DFT results

RPA@r2SCAN gives cubic RhScLiSb in F-43m an energy of formation of -0.91 eV per atom.
DFT-PBEsol gives rhombohedral Cs2O in R-3m an energy of formation of -1.08 eV per atom. Measurements on Cs2O (hexagonal, R-3m) find a formation enthalpy of -346 kJ/mol (298 K).
DFT-PBEsol gives orthorhombic Co2TaSc2 in Cmmm an energy of formation of -0.17 eV per atom.
MS-PBEl gives tetragonal Fe3RuTi4 in I4/mmm (I4/mmm ordering, 50% unlike pairs) (remark: doubtful: it includes the strain energy of another functional's geometry) an energy of formation of -0.54 eV per atom.